DFT results

Calculations on TaVO4 (Cmmm) with revPBE yield a near-Fermi-level density of states (DOS, window half-width ≈ 0.2 eV) of 0.519 states/eV per atom, a spin polarization near E$_F$ of 98.99 % and a largest local magnetic moment (spin contribution) of 1.821 Bohr magnetons. Calculations on ordered Zr$_{0.8}$Ti$_{0.2}$N (C2/m, No. 12) (+3% biaxial strain in the (001) plane) with rVV10 yield a near-Fermi-level density of states (DOS, window half-width ≈ 0.2 eV) of 0.404 states/eV per atom.